r2SCAN run on Sc6AlGaO2 (Fmmm) finished: mean atomic volume = 17.0 Å^3/atom
HSE06 run on Sc4C2SbTe (#187), (11-20)-oriented surface, 5.2-Å-thick slab finished: theoretical bandgap = 0.00 eV
MS1 run on Ti2Sn3Se10 (#12), sheet, N = 2 layers (remark: doubtful: the cells may differ in a second way, such as a distortion that only some of them made, so their differences needn't come from the stated change) finished: average DOS within approximately ±0.2 eV of the Fermi level = 0.221 states/eV per atom
r2SCAN run on GaSF (#58), sheet, N = 4 layers finished: theoretical lowest direct bandgap = 3.940 eV
r2SCAN run on Na2ZrF6 (P-31m), neutral Zr-on-Na antisite, 27-atom cell finished: M_tot per cell = 3 μ_B
HSE06 run on W4Mn (#87), (100)-oriented surface, 3.4-Å-thick slab finished: average DOS within approximately ±0.2 eV of the Fermi level = 0.685 states/eV per atom, degree of spin polarisation around E_F = -35.40 %, largest local spin magnetic moment μ_spin = 4.129 μ_B
MACE-MPA-0 (machine-learned potential) run on Ru11Rh3 (#156) finished: bulk modulus = 336 GPa
HSEsol run on RuInO4 (#13), (001)-oriented surface, 10.4-Å-thick slab (remark: not the ground state; doubtful: it includes the strain energy of another functional's geometry) finished: surface energy γ = 1.49 J/m^2